Computed values

Task: estimate the DFT (PBEsol) result for ScNaF4 (space group P-6) (+2% equibiaxial strain in (11-20), other strain components zero) (remark: doubtful).
Answer: mean electron mass 6.81 m_e

Task: estimate the rVV10 result for YNaF4 (space group R-3m).
Answer: mean electron mass 0.55 m_e